DFT results

According to GGA-PBE, VTaLi<sub>2</sub>O<sub>6</sub> (R3) (uniaxial strain ε = +3% along [0001]) (remark: doubtful) has a mean electron mass of 3.40 electron masses.
According to MS2, AlKF<sub>4</sub> (Cmmm) has a mean electron mass of 0.57 electron masses.
At the r²SCAN level, Ge<sub>5</sub>Si<sub>9</sub> (C2) ((001) biaxial strain, ε<sub>∥</sub> = +1.6%, ε<sub>⊥</sub> = 0) shows a mean electron mass of 0.28 electron masses.
According to mBJ, TiSi<sub>2</sub>GeO<sub>8</sub> (P-1) (remark: doubtful) has a mean electron mass of 3.17 electron masses.
According to GGA-PBEsol, Ti<sub>2</sub>SrBaO<sub>6</sub> (P4/mmm) has a mean electron mass of 0.55 electron masses.
According to GGA-PBE, SrPb<sub>2</sub>F<sub>6</sub> (I4/mmm) has a mean electron mass of 1.58 electron masses.
At the GGA-PBE level, GeTi<sub>3</sub>O<sub>8</sub> (Cmmm) shows a mean electron mass of 0.86 electron masses.
According to rev-vdW-DF2, Ge8SSe3Te4 (Pm) (+2.4% uniaxial strain along [010]) has a mean electron mass of 0.33 electron masses.
At the AM05 level, Ti<sub>2</sub>ZrHfO<sub>8</sub> (Cmm2) (remark: doubtful: the result may have an error that comes from the set-up or the analysis) shows a mean electron mass of 1.81 electron masses.
According to r²SCAN, ordered GaP<sub>0.5</sub>As<sub>0.5</sub> (P3m1) has a mean electron mass of 0.19 electron masses.
At the GGA-PBE level, ZnCd3Se4 (P-43m) shows a mean electron mass of 0.06 electron masses.
According to LDA, InGaY<sub>2</sub>N<sub>4</sub> (Cm) has a mean electron mass of 0.16 electron masses.
At the GGA-PBEsol level, LuYSc2O6 (P4/mmm) shows a mean electron mass of 0.52 electron masses.
According to GGA-PBE, Ti2CaBaO6 (Imm2) has a mean electron mass of 0.85 electron masses.
According to GGA-PBE, Zn<sub>4</sub>CdMg<sub>3</sub>O<sub>8</sub> (Pm) has a mean electron mass of 0.22 electron masses.
As measured, unstrained SiC (4H, P63mc) has an electron mass of 0.4 m_e (per valley with 3 valleys, used for Richardson constant on (0001)). According to PBE+D3(BJ), 4H-SiC (P6<sub>3</sub>mc) (uniaxial strain ε = +3% along [0001]) has a mean electron mass of 0.35 electron masses.
According to PBE+D3(BJ), TiHf<sub>2</sub>S<sub>6</sub> (C2/m) (under biaxial strain of -1% in the (001) plane) (remark: doubtful: the gap is so narrow that the bands may be inverted) has a mean electron mass of 0.55 electron masses.
According to TPSS, wurtzite MgO (P63mc) (on the lattice of ZnO) has a mean electron mass of 0.35 electron masses.
According to GGA-PBEsol, Cs3MgBr5 (I4/mcm) has a mean electron mass of 0.34 electron masses.
At the GGA-PBE level, ordered W<sub>0.5</sub>Mo<sub>0.5</sub>O<sub>3</sub> (Pmm2) (under biaxial strain of +1.5% in the (010) plane) (remark: doubtful: the gap is so narrow that the bands may be inverted) shows a mean electron mass of 0.23 electron masses.
At the GLLB-SC level, ordered Ge<sub>0.5</sub>Si<sub>2.5</sub>N<sub>4</sub> (Pm) shows a mean electron mass of 0.43 electron masses.
At the GGA-PBE level, Mg3Cd3SeTe5 (P3m1) (+4.5% shear strain between [11-20] and [1-100]) shows a mean electron mass of 0.12 electron masses.
At the r²SCAN level, Cd<sub>3</sub>Br<sub>4</sub>Cl<sub>2</sub> (P-1) (under biaxial strain of -1.2% in the (100) plane) shows a mean electron mass of 0.31 electron masses.
According to GGA-PBE, ordered Ge<sub>1.5</sub>Si<sub>1.5</sub>N<sub>4</sub> (C2) has a mean electron mass of 0.39 electron masses.